DD-r2SCANH run on TlSnSbBr6 (No. 149), biaxially strained by -2.4% in the (0001) plane finished: calculated band gap = 3.31 eV